1. titanium molybdenum nitride TiMoN₂ (space group P4/mmm): r2SCAN, harmonic r2SCAN frequency of the lowest optical mode at Γ (negative values denote imaginary frequencies) -186 1/cm, highest Γ-point phonon frequency without LO-TO splitting (r2SCAN) 522 1/cm, DFT (r2SCAN) frequency of the lowest-lying period-doubling lattice mode (imaginary taken as negative) -272 1/cm, r2SCAN most negative phonon frequency (0 if no imaginary modes) -272 1/cm, phonon cutoff frequency from r2SCAN 628 1/cm